First-principles data

NaMnF3 in R3c | r²SCAN+U | formation energy relative to the convex hull 0.0 meV/atom | density 3.44 g/cm³ [measured: NaMnF3 (Pnma): density = 3.508 g/cm³ (X-ray density)]
Y₄BiSb₂Se in P2/m | r²SCAN+rVV10 | DOS at the Fermi level (SOC included) 0.25 per eV per atom